r2SCAN meta-GGA run on Ca6SiGeO2 [Fm-3m] finished: formation energy from the elements = -1.69 eV atom⁻¹
r2SCAN+rVV10 run on Ag2TeI6 [R-3] finished: mean atomic volume = 35.6 Å3/atom
OFR2 run on ditantalum silicide (Ta2Si) [Pnma], neutral Si vacancy, silicon-rich, 24 atoms/cell (remark: doubtful: it includes the strain energy of another functional's geometry) finished: defect formation energy = 3.51 eV
rMGGAC run on Ge4S6SeTe [R3m] finished: density of states within about 0.4 eV of the Fermi energy = 0.188 states/eV per atom
DFT (PBEsol) run on Ag5AuSn2 [Amm2] finished: Γ-point frequency of the computational cell's topmost phonon branch = 165.1 1/cm
DD-r2SCANH run on Cs2HgF4 [I4/mmm] finished: calculated maximum gap around the Fermi energy = 5.975 eV, calculated HOMO-LUMO gap = 5.975 eV
HISS run on EuCuGa3 [I4mm], (100) facet, 8.4 Å slab (remark: not the ground state) finished: calculated bandgap = 0.00 eV
r2SCAN meta-GGA run on Ge5Si3 [P-4m2], neutral Si vacancy (next to 2 Ge and 2 Si), supercell size: 32 atoms finished: average displacement of first-nearest-neighbor atoms away from the defect site = -0.123 angstrom, maximum host-atom displacement = 0.242 angstrom
r2SCAN+SOC run on Cs3K2AgSb2 [R-3m] finished: hole eff. mass (directional harmonic avg.) = 1.102 m0
r2SCAN+SOC run on GaAl7P7As [Cm], Ge incorporated on the Al sublattice (site 1 of 7), 1 in every 14 substituted finished: substitution energy = 2.20 eV
N12 run on MoRu6, (001)-oriented film, approx. thickness: 12 Å, orientation: {210} (parent cubic basis) finished: density of states within about 0.2 eV of the Fermi energy = 1.202 states/eV per atom
r2SCAN meta-GGA run on K2HOCl [P2_1/m], (010) facet, 8.3 Å slab finished: γ_surf = 0.30 J m⁻²
HSE06+D3 run on W2MoSeS3Te2 [Cm] finished: crystal density = 8.024 g/cm^3, nearest-neighbor distance averaged over all atoms = 2.471 angstrom, unit-cell edge length a = 16.94 angstrom, b = 3.278 angstrom, cell parameter along the c axis = 6.961 angstrom, β (conventional cell) = 106.8 °
r2SCAN meta-GGA run on Rb2ThAg2Se4 [C2/m] finished: unit-cell edge length a = 15.72 angstrom, b = 4.341 angstrom, cell parameter along the c axis = 8.225 angstrom
HSE06+D3(BJ) run on HfZr2TiTe8 [P2/m], Sb incorporated on the Te sublattice (next to 1 Ti and 2 Zr), 1 in every 16 substituted finished: density of states within about 0.4 eV of the Fermi energy = 0.194 states/eV per atom
r2SCAN meta-GGA run on TiIrZnGa [F-43m], (110) facet, 8.6 Å slab finished: γ_surf = 1.63 J m⁻²
r2SCAN meta-GGA run on FePt2Ni6 [C2/m], (001) facet, 7.2 Å slab finished: total magnetic moment per atom = 0.96 μB per atom
DFT-LDA run on SnGeBi4Se8 [Cm], two-dimensional structure, 1 monolayer finished: energy of cleavage = 0.33 J m⁻²
DFT (PBEsol) run on NbWMo4 [Cmm2], (100) facet, 9.5 Å slab finished: work function φ = 4.13 eV
HSE06 hybrid DFT run on IrNi5Zn6 [Cmmm], (010) facet, 12.2 Å slab (remark: doubtful: it includes the strain energy of another functional's geometry) finished: γ_surf = 1.63 J m⁻²
PBEsol+DMFT run on Co3Pd [P-6m2] finished: calculated bandgap = 0.00 eV
HSE06 hybrid DFT run on Ba4TiRu3O12 [R-3m], K incorporated on the Ba sublattice (site 2 of 2), 1 in every 8 substituted finished: net magnetic moment of the simulation cell (spin only) = 9 Bohr magnetons, maximum local spin moment = 1.574 Bohr magnetons
r2SCAN meta-GGA run on chalcopyrite CuInSe2 [I-42d], Hf substituting for In, 1 in 8 finished: unit-cell edge length a = 5.808 angstrom, cell parameter along the c axis = 11.72 angstrom, average of the 4 shortest interatomic distances from the doping site = 2.544 angstrom, lattice volume change on a per-atom basis = 0.517 %
HSE06+D3(BJ) run on TiPtS3Te [Cm] finished: calculated bandgap = 0.47 eV
DFT-LDA run on Ag4SiCO6 [Pm] finished: density of states within about 0.4 eV of the Fermi energy = 0.121 states/eV per atom
r2SCAN meta-GGA run on germanium ditelluride (GeTe2) [I-42d], (110) facet, 12.3 Å slab (remark: doubtful: it includes the strain energy of another functional's geometry) finished: γ_surf = 0.45 J m⁻²
HSE06 hybrid DFT run on Fr2Se [Fm-3m], (110) surface, 14.9 Å film finished: calculated E_g (direct) = 1.934 eV
r2SCAN meta-GGA run on Lu4Te3S2O2 [C2] finished: hole eff. mass (directional harmonic avg.) = 0.316 m0
DFT (PBEsol) run on Ti3Se [Cmcm], (010) surface, 4.7 Å film finished: calculated bandgap = 0.00 eV
r2SCAN meta-GGA run on Zr5GaSn2 [C2/c], neutral Zr vacancy (6-fold site), 32-atom supercell, referenced to the pure elements finished: defect formation energy = 2.32 eV
WC run on Ga5AlP2Sb4 [P1], neutral Ga vacancy (site 2 of 3), 24-atom supercell, referenced to the pure elements (remark: doubtful: it includes the strain energy of another functional's geometry) finished: defect formation energy = 2.55 eV
r2SCAN meta-GGA run on V2WCr3 [Cmmm] finished: mean atomic volume = 12.7 Å3/atom